Simulation summary

Q: What does PBEsol give for an InLi2Pt(221) slab (F-43m, #216)?
A: The surface energy is 0.97 J/m².

Task: estimate the r2SCAN+U result for a MgMnO7P2(010) slab (C2, #5).
Answer: surface energy 0.96 J/m²

Task: estimate the r2SCAN result for an Al2SSe2(110) slab (Imm2, #44).
Answer: surface energy 0.49 J/m²

Task: estimate the r2SCAN result for the (100) surface of Sr3TiTa4O15 (Pc).
Answer: surface energy 1.18 J/m²

Q: What does r2SCAN give for the (100) surface of Mn5Co6Si (Immm)?
A: The surface energy is 2.44 J/m².

Task: estimate the r2SCAN result for a CoMn6Ru(010) slab (Cmmm, #65).
Answer: surface energy 2.12 J/m²

Task: estimate the r2SCAN result for a Ge2O6Ti(211) slab (P4_2/mnm, #136).
Answer: surface energy 1.03 J/m²

Q: What does r2SCAN+U give for a monoclinic iron(III) arsenate(10-2) slab?
A: The surface energy is 0.77 J/m².

Q: What does r2SCAN give for an In2SnSrZn(100) slab (I4mm, #107)?
A: The surface energy is 0.55 J/m².

Task: estimate the r2SCAN result for an OSc6Zr2(0001) slab (P-3m1, #164).
Answer: surface energy 1.36 J/m²

Q: What does r2SCAN give for an AlGaMn(001) slab (Amm2, #38)?
A: The surface energy is 1.37 J/m².

Task: estimate the PBEsol result for a Be2Co3Lu(11-22) slab (P6/mmm, #191).
Answer: surface energy 2.61 J/m²

Q: What does r2SCAN+rVV10 give for an Al2Cu2SSe3(110) slab (C2, #5)?
A: The surface energy is 0.63 J/m².

Task: estimate the r2SCAN+U result for a NiO6SeZn2(0001) slab (R3, #146) (remark: may be polar).
Answer: surface energy 0.94 J/m²

Task: estimate the r2SCAN result for an Au3Pd4(111) slab (C2/m, #12).
Answer: surface energy 1.49 J/m²

Q: What does r2SCAN give for a Bi2Rb3Tl3(110) slab (Cmcm, #63)?
A: The surface energy is 0.20 J/m².